B6N5P in Cm by LDA → density of states within about 0.4 eV of the Fermi energy 0.107 states/eV per atom